DFT results

compound & symmetry & case & theory & remark & formation energy from the elements [eV atom⁻¹] & experiment \\
\hline
Ca$_4$ZrO$_6$ & R$\bar{3}$c & - & PBEsol & - & -3.1 & - \\
ordered HgSe$_{0.75}$Te$_{0.25}$ & P3m1 & - & SevenNet-l3i5 (machine-learned potential) & - & -0.2 & - \\
GeBiSb$_3$Te$_7$ & P3m1 & - & MACE-MPA-0 (machine-learned potential) & doubtful: it includes the strain energy of another functional's geometry & -0.2 & - \\
ordered Mg$_{0.2}$Zn$_{0.8}$O & P3m1 & P3m1 configuration, 20% heteroatomic pairs & PBE & doubtful: it includes the strain energy of another functional's geometry & -1.6 & - \\
TlGaSeTe & R3m & - & PBE+D4 & - & -0.2 & - \\
LuTbTe2 & R-3m & - & PBEsol & - & -1.3 & - \\
ordered Sn$_{0.75}$Ge$_{0.25}$O$_2$ & Pmmm & - & PBE & - & -1.6 & - \\
WC-type HfN & - & - & LDA & - & -1.7 & HfN (cubic, Fm-3m): formation enthalpy = -88.24 kcal/mol \\